{"compound": "NbCo2Ir", "space_group": "P4/mmm", "method": "DFT (r2SCAN)", "plasma frequency [eV]": 4.54, "rms Fermi velocity [×10⁵ m/s]": 4.34, "resistivity times mean free path [×10⁻¹⁶ Ω m²]": 11.4, "lowest plasma frequency [eV]": 4.52, "highest plasma frequency [eV]": 4.55, "resistivity times mean free path along best axis [×10⁻¹⁶ Ω m²]": 11.3}
{"compound": "Fe4Pd5Ag", "space_group": "P4/mmm", "method": "DFT (r2SCAN)", "plasma frequency [eV]": 6.31, "rms Fermi velocity [×10⁵ m/s]": 5.70, "resistivity times mean free path [×10⁻¹⁶ Ω m²]": 8.91, "lowest plasma frequency [eV]": 5.80, "highest plasma frequency [eV]": 6.56, "resistivity times mean free path along best axis [×10⁻¹⁶ Ω m²]": 7.50}
{"compound": "LaNiCuGa5", "space_group": "Imm2", "method": "DFT (r2SCAN)", "plasma frequency [eV]": 4.57, "rms Fermi velocity [×10⁵ m/s]": 5.93, "resistivity times mean free path [×10⁻¹⁶ Ω m²]": 15.6, "lowest plasma frequency [eV]": 4.07, "highest plasma frequency [eV]": 4.98, "resistivity times mean free path along best axis [×10⁻¹⁶ Ω m²]": 13.6}
{"compound": "NbAgIn2", "space_group": "P4/mmm", "method": "DFT (r2SCAN)", "plasma frequency [eV]": 4.12, "rms Fermi velocity [×10⁵ m/s]": 7.14, "resistivity times mean free path [×10⁻¹⁶ Ω m²]": 22.7, "lowest plasma frequency [eV]": 4.05, "highest plasma frequency [eV]": 4.25, "resistivity times mean free path along best axis [×10⁻¹⁶ Ω m²]": 21.9}
{"compound": "Ti3MnIr4", "space_group": "P4/mmm", "method": "DFT (r2SCAN)", "plasma frequency [eV]": 3.93, "rms Fermi velocity [×10⁵ m/s]": 3.58, "resistivity times mean free path [×10⁻¹⁶ Ω m²]": 12.2, "lowest plasma frequency [eV]": 2.96, "highest plasma frequency [eV]": 4.34, "resistivity times mean free path along best axis [×10⁻¹⁶ Ω m²]": 10.1}
{"compound": "FeRh2Cu", "space_group": "Fm-3m", "method": "DFT (r2SCAN)", "plasma frequency [eV]": 3.02, "rms Fermi velocity [×10⁵ m/s]": 2.50, "resistivity times mean free path [×10⁻¹⁶ Ω m²]": 15.6}
{"compound": "Sr2Ir2Ge2B", "space_group": "C2/m", "method": "DFT (r2SCAN)", "plasma frequency [eV]": 3.29, "rms Fermi velocity [×10⁵ m/s]": 5.51, "resistivity times mean free path [×10⁻¹⁶ Ω m²]": 26.2, "lowest plasma frequency [eV]": 1.77, "highest plasma frequency [eV]": 4.79, "resistivity times mean free path along best axis [×10⁻¹⁶ Ω m²]": 12.9}
{"compound": "Y2Pd4In3", "space_group": "Cmce", "method": "DFT (r2SCAN)", "plasma frequency [eV]": 3.77, "rms Fermi velocity [×10⁵ m/s]": 4.73, "resistivity times mean free path [×10⁻¹⁶ Ω m²]": 17.4, "lowest plasma frequency [eV]": 3.59, "highest plasma frequency [eV]": 3.98, "resistivity times mean free path along best axis [×10⁻¹⁶ Ω m²]": 16.8}
{"compound": "PrTe2Se", "space_group": "Cmcm", "method": "r2SCAN+rVV10", "plasma frequency [eV]": 6.41, "rms Fermi velocity [×10⁵ m/s]": 16.9, "resistivity times mean free path [×10⁻¹⁶ Ω m²]": 20.2, "lowest plasma frequency [eV]": 0.35, "highest plasma frequency [eV]": 7.88, "resistivity times mean free path along best axis [×10⁻¹⁶ Ω m²]": 13.4}
{"compound": "VNi4Pt", "space_group": "P2_1/m", "method": "DFT (r2SCAN)", "plasma frequency [eV]": 2.90, "rms Fermi velocity [×10⁵ m/s]": 2.02, "resistivity times mean free path [×10⁻¹⁶ Ω m²]": 13.3, "lowest plasma frequency [eV]": 2.47, "highest plasma frequency [eV]": 3.09, "resistivity times mean free path along best axis [×10⁻¹⁶ Ω m²]": 10.7}
{"compound": "Sr3Rh2O7", "space_group": "I4/mmm", "method": "DFT (r2SCAN)", "plasma frequency [eV]": 2.99, "rms Fermi velocity [×10⁵ m/s]": 3.42, "resistivity times mean free path [×10⁻¹⁶ Ω m²]": 20.1, "lowest plasma frequency [eV]": 0.30, "highest plasma frequency [eV]": 3.65, "resistivity times mean free path along best axis [×10⁻¹⁶ Ω m²]": 13.5}
{"compound": "CaIrGa", "space_group": "Pnma", "method": "DFT (r2SCAN)", "plasma frequency [eV]": 3.89, "rms Fermi velocity [×10⁵ m/s]": 5.15, "resistivity times mean free path [×10⁻¹⁶ Ω m²]": 17.6, "lowest plasma frequency [eV]": 3.20, "highest plasma frequency [eV]": 4.26, "resistivity times mean free path along best axis [×10⁻¹⁶ Ω m²]": 14.5}
{"compound": "Y2MgZrO", "space_group": "P4/mmm", "method": "DFT (r2SCAN)", "plasma frequency [eV]": 3.85, "rms Fermi velocity [×10⁵ m/s]": 4.50, "resistivity times mean free path [×10⁻¹⁶ Ω m²]": 15.4, "lowest plasma frequency [eV]": 3.83, "highest plasma frequency [eV]": 3.88, "resistivity times mean free path along best axis [×10⁻¹⁶ Ω m²]": 15.1}
{"compound": "CaV2Ru3", "space_group": "P4/mmm", "method": "DFT (r2SCAN)", "plasma frequency [eV]": 2.76, "rms Fermi velocity [×10⁵ m/s]": 2.70, "resistivity times mean free path [×10⁻¹⁶ Ω m²]": 20.3, "lowest plasma frequency [eV]": 2.37, "highest plasma frequency [eV]": 2.94, "resistivity times mean free path along best axis [×10⁻¹⁶ Ω m²]": 20.2}
{"compound": "Ba2AuTe2F2", "space_group": "P-4m2", "method": "r2SCAN+rVV10", "plasma frequency [eV]": 2.33, "rms Fermi velocity [×10⁵ m/s]": 3.63, "resistivity times mean free path [×10⁻¹⁶ Ω m²]": 33.8, "lowest plasma frequency [eV]": 0.42, "highest plasma frequency [eV]": 2.84, "resistivity times mean free path along best axis [×10⁻¹⁶ Ω m²]": 22.8}
{"compound": "RbCdIn6", "space_group": "P4/mmm", "method": "DFT (r2SCAN)", "plasma frequency [eV]": 3.71, "rms Fermi velocity [×10⁵ m/s]": 7.63, "resistivity times mean free path [×10⁻¹⁶ Ω m²]": 30.3, "lowest plasma frequency [eV]": 2.37, "highest plasma frequency [eV]": 4.22, "resistivity times mean free path along best axis [×10⁻¹⁶ Ω m²]": 24.5}